Simulation summary

compound & symmetry & system & method & remark & result & lab value \\
\hline
CdHg2Zn5Te8 & Pm & - & Stillinger-Weber (force field) & - & frequency of the lowest Γ-point optical mode (negative values denote imaginary frequencies) 33.24 1/cm & - \\
PdNiSi2 & Pm & - & MACE-MPA-0 (machine-learned potential) & - & frequency of the lowest Γ-point optical mode (negative values denote imaginary frequencies) 89.47 1/cm & - \\
Hg8S4Te3Se & P3m1 & - & Stillinger-Weber (force field) & - & frequency of the lowest Γ-point optical mode (negative values denote imaginary frequencies) 34.14 1/cm & - \\
LiPdGa2 & Fm-3m & at 5 GPa & LDA & - & frequency of the lowest Γ-point optical mode (negative values denote imaginary frequencies) 169.3 1/cm & - \\
PtS & P42/mmc & - & GFN1-xTB (tight binding) & doubtful: it relaxed to a cell whose proportions differ from the given one's by over 8% & frequency of the lowest Γ-point optical mode (negative values denote imaginary frequencies) 75.97 1/cm & - \\
Hg5S4Se & R3m & - & MACE-MPA-0 (machine-learned potential) & - & frequency of the lowest Γ-point optical mode (negative values denote imaginary frequencies) 17.63 1/cm & - \\
ordered Sn0.2Si0.8C & R3m & - & GFN1-xTB (tight binding) & - & frequency of the lowest Γ-point optical mode (negative values denote imaginary frequencies) 88.15 1/cm & - \\
Al5LiS8 & F-43m & - & AM05 & - & frequency of the lowest Γ-point optical mode (negative values denote imaginary frequencies) 120.6 1/cm & - \\
YScGaN3 & P3m1 & -3% biaxial strain in the (0001) plane & PBE & - & frequency of the lowest Γ-point optical mode (negative values denote imaginary frequencies) 97.60 1/cm; direction-averaged optical dielectric constant 9.824 & - \\
Al7As6P & R3 & - & GFN1-xTB (tight binding) & - & frequency of the lowest Γ-point optical mode (negative values denote imaginary frequencies) 76.50 1/cm & - \\
ordered In0.25Ga0.5Al0.25As & P-4m2 & -3.6% uniaxial deformation along [100], cell otherwise fixed & PBEsol & - & frequency of the lowest Γ-point optical mode (negative values denote imaginary frequencies) 46.32 1/cm & - \\
Cs2LiSbBr6 & Amm2 & - & PET-MAD-S 1.6 (machine-learned potential) & - & frequency of the lowest Γ-point optical mode (negative values denote imaginary frequencies) 24.02 1/cm & - \\
2H-S2Ta & - & under 6 GPa pressure & optB88-vdW & - & frequency of the lowest Γ-point optical mode (negative values denote imaginary frequencies) 26.80 1/cm & - \\
ordered MgSn0.5Si0.5N2 & I-4 & under uniaxial strain of -0.8% in the [001] direction & PBE & - & frequency of the lowest Γ-point optical mode (negative values denote imaginary frequencies) 224.2 1/cm; direction-averaged optical dielectric constant 5.289; isotropically averaged refractive index n(λ → ∞) 2.300; signed birefringence (nε − nω) 0.093 & - \\
aphthitalite (K1.5Na0.5SO4) & - & under biaxial strain of +2.4% in the (10-10) plane, other dimensions fixed & PBEsol & - & frequency of the lowest Γ-point optical mode (negative values denote imaginary frequencies) 36.76 1/cm; direction-averaged optical dielectric constant 2.319; isotropically averaged refractive index n(λ → ∞) 1.523 & unstrained K1.5Na0.5SO4 (glaserite, P-3m1): refractive index 1.491 (at 589 nm, in the basal plane) \\
Lu2O2S & P-3m1 & - & PBEsol & - & frequency of the lowest Γ-point optical mode (negative values denote imaginary frequencies) 102.5 1/cm; direction-averaged optical dielectric constant 5.424; isotropically averaged refractive index n(λ → ∞) 2.329; signed birefringence (nε − nω) -0.030 & - \\